tetragonal ZnCaSrN2 (I4mm); r²SCAN+SOC (remark: The undoped crystal's own electrons and holes change the coefficient by 10 μV/K or more up to 10¹⁸ per cm³ at 900 K, and the second set's often at heavier doping and lower temperature too. Those values hang on the gap, and on giving electrons and holes the same relaxation time. r2SCAN usually makes a gap too narrow. HSE06 gives these bands a gap of 1.68 eV); intrinsic Seebeck coefficient at 600 K 5 μV/K; intrinsic Seebeck coefficient at 900 K -4 μV/K
monoclinic molybdenum dioxide; r²SCAN; temperature coefficient of resistivity at room temperature 0.50 % per K; resistivity ρ at T = 77 K 1.7 micro-ohm cm; 300 K resistivity of a 8 nm line along the most conductive of the three axes 53 micro-ohm cm; electronic mean free path λ at room temperature weighted by contribution to the current 9.7 nm; Drude relaxation time at room temperature 23 fs; electronic thermal conductivity from the Wiedemann–Franz law at room temperature 20 W m-1 K-1